Simulation summary

Crystal & Symmetry & Case & Method & Remark & Substitutional energy [eV] \\
\hline
BiSSbTe$_2$ & R3m & $\mathrm{Cl_{S}}$ defect, 1 in 7 & MACE-MPA-0 (machine-learned potential) & doubtful: it includes the strain energy of another functional's geometry & -0.5 \\